Computed values

Sr3SnTiO7 [I4mm, No. 107]
functional: DFT-r2SCAN
remark: doubtful: it includes the strain energy of another functional's geometry
formation energy: -3.01 eV/atom

GaAlAsSb [P3m1, No. 156]
functional: PET-MAD-S 1.6 (machine-learned potential)
minimum optical phonon frequency ω_min at the Γ point (imaginary modes negative): 56.52 cm⁻¹

MnFe2Co2 [Imm2], -1% uniaxial strain along [100]
functional: DFT-PBEsol
remark: doubtful
unit-cell parameter a: 2.409 angstrom
unit-cell edge length b: 3.460 angstrom
c-axis lattice parameter: 12.14 angstrom
crystallographic density Dx: 9.334 g/cc
mean distance to the closest neighbouring atom: 2.409 angstrom
shortest Co–neighbor distance in the first coordination shell: 2.409 angstrom

Cu2GaAlO4 [P-3m1]
functional: DFT-r2SCAN
Hill shear modulus: 76.28 GPa
modulus of elasticity (Hill average): 200.7 GPa
elastic stiffness coefficient c11: 286.0 GPa
elastic stiffness coefficient c12: 88.25 GPa
elastic stiffness coefficient c13: 100.4 GPa

RbLaTi2S6 [P4/mmm]
functional: DFT-PBEsol
N(E) within ~0.2 eV of EF: 0.222 states/eV per atom

PtAl [R-3m, No. 166]
functional: DFT-r2SCAN
cell volume per atom: 14.9 Å³/atom

In4Al2P3As3 [Pmm2]
functional: r2SCAN+D3(BJ)
electron effective mass m*: 0.10 m0

PdFe [P-6m2, No. 187]
functional: DFT-PBEsol
c-axis Drude plasma frequency: 5.093 eV
direction-averaged resistivity scaling figure of merit (ρ0λ): 8.264 10⁻¹⁶ Ω m²
basal-plane resistivity scaling figure of merit (ρ0λ): 7.090 10⁻¹⁶ Ω m²
ρ0 × λ (∥ c): 12.35 10⁻¹⁶ Ω m²
Hill shear modulus: 73.62 GPa
modulus of elasticity (Hill average): 195.9 GPa

CdTe [P6_3/mmc, No. 194]
functional: MACE-MPA-0 (machine-learned potential)
formation energy: -0.29 eV/atom
measured: CdTe (F-43m): formation enthalpy = -92.5 kJ/mol, or -0.479 eV/atom (single crystal, 298 K)

GdYPt2Sb2 [R3m, No. 160]
functional: DFT-HSE06
total magnetic moment per atom: 1.17 μ_B/atom

WMoS4 [P-6m2, No. 187]
functional: r2SCAN+rVV10
cell volume per atom: 18.1 Å³/atom

SrCdF4 [P4/nmm, No. 129]
functional: vdW-DF-cx
cell volume per atom: 14.7 Å³/atom